Computed values

formula & case & functional & remark & result \\
\hline
atomic O on CO-precovered Mo(110) (7.1 CO/nm²) & A = 1.12 nm² & rev-vdW-DF2 & this method missed its lab check on clean surfaces & formation energy w.r.t. H$_{2}$O(g) + H$_{2}$(g) -1.61 eV; weakening of adsorption relative to the clean surface (positive if weaker) 0.22 eV \\
CHCHCHCCHO adsorbed on Cu(111) & - & r²SCAN+rVV10//rev-vdW-DF2 & the same calculation in rev-vdW-DF2 missed its lab check & ΔE$_{form}$ with CH$_{4}$, H$_{2}$O and H$_{2}$ gases as the energy reference 7.79 eV \\
Rh(CH2CHCH)(CO)2 adsorbed on Si-terminated MnP-type RhSi(011) (axes b < a < c) & - & RPBE//rev-vdW-DF2 & the same calculation in rev-vdW-DF2 missed its lab check & formation energy taking Rh(s), CH$_{4}$(g), H$_{2}$O(g) and H$_{2}$(g) as the reference states 6.87 eV \\
Co(acac) adsorbed on Al/Co-terminated CoAl(110) & acac: acetylacetonate & optB88-vdW//rev-vdW-DF2 & the same calculation in rev-vdW-DF2 missed its lab check; the program warned about an electronic state & formation energy taking Co(s), CH$_{4}$(g), H$_{2}$O(g) and H$_{2}$(g) as the reference states 4.25 eV \\
N vacancy near the interface of Si$_{3}$N$_{4}$ on polar GaN surfaces & 1.4 Å into the GaN from interface 1, the Ga face, (0001), of GaN against Si3N4, at a site bonded to 4 Ga, Fermi level at the VBM of GaN, against N2 molecules & r²SCAN & one site in one model; not checked against measurements & formation energy of the defect with charge q = +3 1.80 eV; formation energy of the defect with charge q = +2 1.73 eV; formation energy of the defect with charge q = +1 1.59 eV; formation energy of the defect with charge q = 0 3.96 eV; formation energy of the defect with charge q = -1 6.58 eV \\
interstitial H near the interface of nitrided SiO2 on 4H-SiC(11-20) & 3.8 Å into the amorphous SiO2 from interface 2, bonded to 1 N at charge +1, bonded to 1 Si at charge -1, Fermi level at the VBM of 4H-SiC, against H2 molecules & HISS & one site in one model; not checked against measurements & formation energy of the defect with charge q = 0 2.37 eV; formation energy of the defect with charge q = -1 3.95 eV \\
Ta(NH$_{3}$)Cl adsorbed on the nitrogen-terminated (10$\bar{1}$1) face of epsilon-phase TaN & - & RPBE//rev-vdW-DF2 & the same calculation in rev-vdW-DF2 missed its lab check; some starts fell apart, so it may be short-lived & formation energy taking Ta(s), HCl(g), NH$_{3}$(g) and H$_{2}$(g) as the reference states -1.93 eV \\
Al(CH3)Cp adsorbed on Al/Sc-terminated Al3Sc(111) & - & RPBE//rev-vdW-DF2 & the same calculation in rev-vdW-DF2 missed its lab check & ΔE$_{f}$ (vs. Al(s), CH$_{4}$(g), H$_{2}$(g)) 7.05 eV \\
WO(OH) on W(110) & - & r²SCAN+rVV10//rev-vdW-DF2 & the same calculation in rev-vdW-DF2 missed its lab check & ΔE$_{f}$ (vs. W(s), H$_{2}$O(g), H$_{2}$(g)) -2.22 eV \\
interstitial H in amorphous In-Ga oxide (In:Ga = 2:1) & mean over 3 sites with 3 In around the site, Fermi level at the conduction band minimum, against ½H2 & HSE06 & a learned potential made the glass; not checked against measurements & formation energy of the defect with charge -1 (non-hydride configurations excluded at charge -1) 1.71 eV \\
SiF$_{2}$CH$_{3}$(ads) on NiSi(111) with Ni/Si termination & - & RPBE//rev-vdW-DF2 & the same calculation in rev-vdW-DF2 missed its lab check & formation energy referenced to gas-phase CH$_{4}$, SiH$_{4}$, HF and H$_{2}$ -2.43 eV \\
one absorbed water molecule (undissociated or split into a hydroxyl pair) in an amorphous oxide with cation ratio In:Ga:Zn = 4:1:1 & at a site beside a void where it rests at charge 0 as two hydroxyls, with O bonded to Ga at 2.04 Å, In at 2.34 Å, In at 2.38 Å, and O bonded to In at 2.21 Å, In at 2.24 Å, In at 2.28 Å, Fermi level at the conduction band minimum, against water vapour & DD-PBE0 & a learned potential made the glass; not checked against measurements, and a related check on crystals missed; without dispersion; one site in one model & formation energy at charge 0 -0.99 eV \\
interstitial N$_{2}$ in a-InGaZnO with In:Ga:Zn = 2:1:2 & E$_{F}$ = E$_{C}$, N$_{2}$ gas reference, site bordering a void, molecular N$_{2}$ for q = 0, one N without metal bonds, the other with N–Zn bond length 2.34 Å & HISS & a learned potential made the glass; not checked against measurements; without dispersion; one site in one model & formation energy at charge 0 1.58 eV \\
N on O's site in amorphous In-Ga-Zn oxide (In:Ga:Zn = 1:1:2) & at an O site originally bonded to Zn at 1.98 Å, In at 2.11 Å, Zn at 2.13 Å, In at 2.21 Å, Fermi level at the conduction band minimum, against ½N2 and ½O2 & DD-PBE0 & a learned potential made the glass; not checked against measurements, and a related check on crystals missed; a single hole may be bound too weakly; one site in one model & formation energy at charge 0 4.76 eV \\
CH$_{3}$C(C)CH$_{2}$ on Rh(111) & - & rev-vdW-DF2 & this method missed its lab check & formation energy w.r.t. CH$_{4}$(g) + H$_{2}$(g) 2.93 eV \\
Ta((CH3)3CN) adsorbed on Si-terminated TaSi2(10-12) & - & r²SCAN+rVV10//rev-vdW-DF2 & the same calculation in rev-vdW-DF2 missed its lab check & formation energy taking Ta(s), CH$_{4}$(g), NH$_{3}$(g) and H$_{2}$(g) as the reference states 1.87 eV \\
Cl occupying the oxygen site in a-Ga$_{2}$O$_{3}$ & at an O site with original Ga–O bond lengths of 1.81, 1.87 and 1.92 Å, E$_{F}$ at the CBM, referenced to ½Cl$_{2}$ and ½O$_{2}$ & r²SCAN & a learned potential made the glass; not checked against measurements; one site in one model & formation energy at charge +1 4.42 eV; formation energy at charge -1 4.81 eV \\
CHCHCCH(ads) on CoSi$_{2}$(110) with Co/Si termination & - & RPBE//rev-vdW-DF2 & the same calculation in rev-vdW-DF2 missed its lab check & formation energy w.r.t. CH$_{4}$(g) + H$_{2}$(g) 5.56 eV \\
CH3N(C)CH2CNC* on Co(0001) & - & RPBE//rev-vdW-DF2 & the same calculation in rev-vdW-DF2 missed its lab check & ΔE$_{form}$ with CH$_{4}$, NH$_{3}$ and H$_{2}$ gases as the energy reference 9.26 eV \\
SiN adsorbed on Al-terminated γ-TiAl(110) & - & optB88-vdW//rev-vdW-DF2 & the same calculation in rev-vdW-DF2 missed its lab check & ΔE$_{form}$ with NH$_{3}$, SiH$_{4}$ and H$_{2}$ gases as the energy reference -1.41 eV \\
surface-bound SiH$_{3}$SiH on PtSi (011) in the b < a < c axis setting, Si-terminated & - & rev-vdW-DF2 & this method missed its lab check & formation energy w.r.t. SiH$_{4}$(g) + H$_{2}$(g) -0.71 eV \\
N-for-O substitution in amorphous In-Zn oxide with 1 In to every 3 Zn & O site with initial bond lengths O–Zn 1.95, 1.99, 2.04 Å and O–In 2.08 Å, Fermi level at the CBM, chemical potentials from ½N$_{2}$ and ½O$_{2}$ & DD-PBE0 & a learned potential made the glass; not checked against measurements, and a related check on crystals missed; one site in one model; may include the glass's own relaxation & formation energy at charge +1 5.40 eV; formation energy at charge -1 3.75 eV \\
F-for-O substitution in amorphous In-Zn oxide with 1 In to every 2 Zn & Fermi level at the conduction band edge, reference states ½F$_{2}$ and ½O$_{2}$, oxygen site with original nearest neighbors Zn (1.88 Å) and In (2.03, 2.05 Å) & DD-PBE0 & a learned potential made the glass; not checked against measurements; one site in one model & formation energy at charge +1 -0.58 eV; formation energy at charge -1 -0.28 eV \\
additional O adatom on Ru(0001) already carrying 10.1 O atoms/nm² & A = 1.59 nm² & rev-vdW-DF2 & this method missed its lab check on clean surfaces & formation energy w.r.t. H$_{2}$O(g) + H$_{2}$(g) 0.16 eV \\